Computed values

| formula | space group | system | theory | remark | calculated band gap [eV] | expt. |
|---|---|---|---|---|---|---|
| orthorhombic SiO₂(1 0 0) surface | #33 | 10.2 Å thick layer | HSE06@PBE | - | 4.24 | bulk SiO2 (phase not stated): band gap = 8.8 eV (approximate value) |
| B-Ta₂O₅(0 0 1) surface | - | 13.4 Å thick layer | r²SCAN | - | 3.24 | bulk Ta2O5 (phase not stated): band gap = 4.2 eV (300 K) |
| pyrite-type PtSb₂(0 0 1) surface | - | 12.9 Å thick layer | GGA-PBEsol | doubtful: the gap is so narrow that the bands may be crossed or inverted | 0.09 | bulk PtSb2 (pyrite, Pa-3): band gap = 0.1 eV (indirect, optical absorption) |
| monoclinic HfTiN₂Cl₂ | #11 | - | revPBE | - | 1.04 | - |